Computed values

compound	symmetry	system	method	remark	net magnetization [μB/atom]	experimental value
EuTe	Fm-3m	-	LDA	-	3.47	-
Mg3FeSi2O8	Pmc2_1	-	PBEsol	-	0.29	-
Ta	-	thin (111)-oriented layer, approximately 10 Å thick, with Fe on the outermost Ta sites	PBEsol	-	0.25	-
MnInV2O8	C2/m	-	PBE	-	0.33	-
FeVO4-II	-	-	HSE06	not the ground state	0.83	-
L12 Fe3Pt	Pm-3m	(111) surface, 8.5 Å film	WC	-	2.10	-
Fe2SeTe	Pmmn	(100) face, 7.8 Å thin film	PBEsol	-	0.58	-
LiCo3Fe3Si3Ge	R3m	-	rSCAN	-	0.63	-
ScTaFeCo	P4mm	-	PBE	-	0.27	-
CoCu	P-6m2	(11-20) face, 5.0 Å thin film	PBE	-	0.88	-
Fe2Co3Ni3	Pmmm	-	r2SCAN	-	1.64	-
Fe3C	R-3c	-	PBE	-	1.31	Fe3C (cementite, Pnma): saturation moment per atom = 1.2 μB (291 K, average per Fe atom at 18 C)
CoAuCuIn	F-43m	(110) surface, 6.4 Å film	PW91	doubtful	0.32	-
FeCo3	Pm-3m	(111) face, 8.0 Å thin film	PBEsol	-	1.88	-
B2 HfCo	-	-	PBEsol	not the ground state; doubtful	0.41	-
Ti2NbVO8	Immm	-	LAK	-	0.17	-
Mn3Pd3SiGe2	P-62m	-	PBE	-	1.04	-
Co	-	thin (0001)-oriented layer, roughly 12 angstroms thick	PBE	-	1.66	-
TiSe	-	thin (100)-oriented layer, approximately 10 Å thick, with B on the outermost Se sites	vdW-DF2	-	0.10	-
EuS	Fm-3m	(001) face, 11.4 Å thin film	PBE	-	3.48	-
Fe2CoNiB2	Cm	-	PBE	-	0.87	-
awaruite (Ni3Fe)	-	(111) face, 6.1 Å thin film	PBEsol	-	1.28	-
CsVBr3	P6_3/mmc	-	LDA	not the ground state	0.60	-
Fe4Ni	I4/m	(110) face, 4.4 Å thin film	PBEsol	-	2.42	-